| crystal | symmetry | method | remark | result |
|---|---|---|---|---|
| TiK2RbCl6 | No. 148 | PBEsol | - | elastic modulus C44 5.82 GPa; maximum phonon frequency at Γ (simulation cell) 289.6 cm-1; largest atomic spin magnetic moment 0.830 Bohr magnetons; formation energy referenced to the R-3 phases of K3TiCl6 and Rb3TiCl6 6.707 meV per atom; Poisson's ratio (Voigt–Reuss–Hill average) 0.340; aggregate compressional wave velocity V_P 3.258 km/s |
| Ag2Pd5Zr | No. 139 | PET-MAD-S 1.6 (machine-learned potential) | - | elastic modulus C44 71.62 GPa; Poisson's ratio (Voigt–Reuss–Hill average) 0.324; aggregate compressional wave velocity V_P 4.290 km/s; speed of sound (shear waves, polycrystal) 2.190 km/s; θ_D from the mean sound velocity 288.9 K |
| Mg2Sr3 | No. 123 | PET-OMAD-S (machine-learned potential) | - | elastic modulus C44 15.89 GPa; Poisson's ratio (Voigt–Reuss–Hill average) 0.236; aggregate compressional wave velocity V_P 3.397 km/s; speed of sound (shear waves, polycrystal) 1.996 km/s; θ_D from the mean sound velocity 194.9 K |
| Cu6Pt | No. 148 | MEAM (force field) | - | elastic modulus C44 39.81 GPa; Poisson's ratio (Voigt–Reuss–Hill average) 0.361; aggregate compressional wave velocity V_P 4.388 km/s; speed of sound (shear waves, polycrystal) 2.045 km/s; θ_D from the mean sound velocity 296.9 K |
| AuCs5P2 | No. 166 | PET-OMAD-S (machine-learned potential) | - | elastic modulus C44 4.69 GPa; maximum phonon frequency at Γ (simulation cell) 305.1 cm-1; Poisson's ratio (Voigt–Reuss–Hill average) 0.325; aggregate compressional wave velocity V_P 2.315 km/s; speed of sound (shear waves, polycrystal) 1.179 km/s; θ_D from the mean sound velocity 119.3 K |
| CuRuNb | No. 107 | SevenNet-l3i5 (machine-learned potential) | - | elastic modulus C44 87.18 GPa; Poisson's ratio (Voigt–Reuss–Hill average) 0.365 |
| Al4Ni3Ti | No. 139 | MEAM (force field) | doubtful: it relaxed to a cell whose proportions differ from the given one's by over 8% | elastic modulus C44 100.9 GPa; Poisson's ratio (Voigt–Reuss–Hill average) 0.310; aggregate compressional wave velocity V_P 6.769 km/s; speed of sound (shear waves, polycrystal) 3.555 km/s; θ_D from the mean sound velocity 498.5 K |
| Ru2MoNb3 | No. 123 | PET-OMat-S (machine-learned potential) | - | elastic modulus C44 65.84 GPa; Poisson's ratio (Voigt–Reuss–Hill average) 0.353; aggregate compressional wave velocity V_P 5.676 km/s; speed of sound (shear waves, polycrystal) 2.706 km/s; θ_D from the mean sound velocity 356.7 K |
| Pd2GeSi | No. 99 | PET-MAD-S 1.6 (machine-learned potential) | - | elastic modulus C44 49.46 GPa; Poisson's ratio (Voigt–Reuss–Hill average) 0.341 |
| GaZnMg4 | No. 123 | PET-OMat-S (machine-learned potential) | - | elastic modulus C44 23.36 GPa; Poisson's ratio (Voigt–Reuss–Hill average) 0.320; aggregate compressional wave velocity V_P 4.451 km/s; speed of sound (shear waves, polycrystal) 2.291 km/s; θ_D from the mean sound velocity 280.2 K |
| Cu11Al | P-62m | SevenNet-0 (machine-learned potential) | - | elastic modulus C44 37.16 GPa; Poisson's ratio (Voigt–Reuss–Hill average) 0.366; aggregate compressional wave velocity V_P 4.765 km/s; speed of sound (shear waves, polycrystal) 2.189 km/s; θ_D from the mean sound velocity 320.6 K |
| LaOAt | No. 129 | PET-MAD-S 1.6+D3(BJ) (machine-learned potential) | - | elastic modulus C44 17.69 GPa; Poisson's ratio (Voigt–Reuss–Hill average) 0.208 |
| In2ZnZr3 | No. 123 | MACE-MPA-0 (machine-learned potential) | - | elastic modulus C44 73.17 GPa; Poisson's ratio (Voigt–Reuss–Hill average) 0.298; aggregate compressional wave velocity V_P 4.551 km/s; speed of sound (shear waves, polycrystal) 2.441 km/s; θ_D from the mean sound velocity 294.2 K |
| Pt8Co | No. 139 | MACE-MPA-0 (machine-learned potential) | - | elastic modulus C44 95.02 GPa; Poisson's ratio (Voigt–Reuss–Hill average) 0.373; aggregate compressional wave velocity V_P 4.225 km/s; speed of sound (shear waves, polycrystal) 1.903 km/s; θ_D from the mean sound velocity 257.6 K |
| Ir2YP2 | No. 129 | PET-MAD-S 1.6 (machine-learned potential) | - | elastic modulus C44 78.02 GPa; Poisson's ratio (Voigt–Reuss–Hill average) 0.318; aggregate compressional wave velocity V_P 4.961 km/s; speed of sound (shear waves, polycrystal) 2.562 km/s; θ_D from the mean sound velocity 338.6 K |
| CrNaF6 | No. 225 | PBEsol | - | elastic modulus C44 3.33 GPa; largest atomic spin magnetic moment 0.868 Bohr magnetons; Poisson's ratio (Voigt–Reuss–Hill average) 0.332 |
| Sr2AuAl | R3m | PET-MAD-S 1.6 (machine-learned potential) | - | elastic modulus C44 15.79 GPa; Poisson's ratio (Voigt–Reuss–Hill average) 0.290; aggregate compressional wave velocity V_P 3.407 km/s; speed of sound (shear waves, polycrystal) 1.853 km/s; θ_D from the mean sound velocity 187.0 K |
| La2BaO2 | No. 139 | MACE-MPA-0 (machine-learned potential) | - | elastic modulus C44 8.58 GPa; Poisson's ratio (Voigt–Reuss–Hill average) 0.286; aggregate compressional wave velocity V_P 3.553 km/s; speed of sound (shear waves, polycrystal) 1.946 km/s; θ_D from the mean sound velocity 200.3 K |
| ZnBaSe2 | No. 84 | MACE-MPA-0 (machine-learned potential) | - | elastic modulus C44 12.95 GPa; Poisson's ratio (Voigt–Reuss–Hill average) 0.298; aggregate compressional wave velocity V_P 3.111 km/s; speed of sound (shear waves, polycrystal) 1.670 km/s; θ_D from the mean sound velocity 166.8 K |
| InHf4MgN2 | No. 187 | PET-OMat-S (machine-learned potential) | - | elastic modulus C44 56.25 GPa; Poisson's ratio (Voigt–Reuss–Hill average) 0.260; aggregate compressional wave velocity V_P 4.428 km/s; speed of sound (shear waves, polycrystal) 2.523 km/s; θ_D from the mean sound velocity 323.7 K |
| CdMg3B8 | No. 191 | SevenNet-0 (machine-learned potential) | - | elastic modulus C44 19.51 GPa; maximum phonon frequency at Γ (simulation cell) 777.9 cm-1; formation energy referenced to the P6/mmm phases of MgB2 and CdB2 -3.598 meV per atom; Poisson's ratio (Voigt–Reuss–Hill average) 0.340 |
| RhNaS2 | No. 164 | SOGGA | - | elastic modulus C44 29.88 GPa; Poisson's ratio (Voigt–Reuss–Hill average) 0.285; aggregate compressional wave velocity V_P 5.267 km/s; speed of sound (shear waves, polycrystal) 2.886 km/s; θ_D from the mean sound velocity 370.0 K |
| BaSb2B2O7 | No. 155 | MACE-MPA-0+D3(BJ) (machine-learned potential) | - | elastic modulus C44 24.98 GPa; Poisson's ratio (Voigt–Reuss–Hill average) 0.327; aggregate compressional wave velocity V_P 4.853 km/s; speed of sound (shear waves, polycrystal) 2.462 km/s; θ_D from the mean sound velocity 341.6 K |
| CoFe7 | No. 187 | EAM (force field) | - | elastic modulus C44 32.01 GPa; Poisson's ratio (Voigt–Reuss–Hill average) 0.388; aggregate compressional wave velocity V_P 4.364 km/s; speed of sound (shear waves, polycrystal) 1.869 km/s; θ_D from the mean sound velocity 276.7 K |
| AuAsO4 | I-4 | HSE06 | - | elastic modulus C44 28.67 GPa; Poisson's ratio (Voigt–Reuss–Hill average) 0.222; aggregate compressional wave velocity V_P 3.921 km/s; speed of sound (shear waves, polycrystal) 2.344 km/s; θ_D from the mean sound velocity 321.3 K |
| LiAuH2 | R-3m | PET-OMAD-S (machine-learned potential) | - | elastic modulus C44 18.60 GPa; Poisson's ratio (Voigt–Reuss–Hill average) 0.315; aggregate compressional wave velocity V_P 2.839 km/s; speed of sound (shear waves, polycrystal) 1.475 km/s; θ_D from the mean sound velocity 227.8 K |
| Y2RuF2 | I4/mmm | PET-MAD-S 1.6 (machine-learned potential) | - | elastic modulus C44 34.53 GPa; Poisson's ratio (Voigt–Reuss–Hill average) 0.316; aggregate compressional wave velocity V_P 5.288 km/s; speed of sound (shear waves, polycrystal) 2.745 km/s; θ_D from the mean sound velocity 361.6 K |
| Ge5SSe3Te | No. 160 | PET-OMat-S (machine-learned potential) | - | elastic modulus C44 25.12 GPa; Poisson's ratio (Voigt–Reuss–Hill average) 0.263; aggregate compressional wave velocity V_P 3.362 km/s; speed of sound (shear waves, polycrystal) 1.906 km/s; θ_D from the mean sound velocity 218.0 K |
| AgCuAl4 | P3m1 | PBEsol | - | elastic modulus C44 51.49 GPa; Poisson's ratio (Voigt–Reuss–Hill average) 0.302; aggregate compressional wave velocity V_P 5.620 km/s; speed of sound (shear waves, polycrystal) 2.990 km/s; θ_D from the mean sound velocity 400.1 K |
| InFe3 | No. 194 | MACE-MPA-0 (machine-learned potential) | - | elastic modulus C44 35.70 GPa; Poisson's ratio (Voigt–Reuss–Hill average) 0.341; aggregate compressional wave velocity V_P 4.402 km/s; speed of sound (shear waves, polycrystal) 2.164 km/s; θ_D from the mean sound velocity 298.3 K |
| Co7Ti5 | No. 164 | MEAM (force field) | - | elastic modulus C44 57.80 GPa; Poisson's ratio (Voigt–Reuss–Hill average) 0.315; aggregate compressional wave velocity V_P 6.243 km/s; speed of sound (shear waves, polycrystal) 3.243 km/s; θ_D from the mean sound velocity 464.0 K |
| SnPd6La2 | No. 164 | PET-OMAD-S (machine-learned potential) | - | elastic modulus C44 14.93 GPa; Poisson's ratio (Voigt–Reuss–Hill average) 0.384; aggregate compressional wave velocity V_P 3.838 km/s; speed of sound (shear waves, polycrystal) 1.667 km/s; θ_D from the mean sound velocity 208.3 K |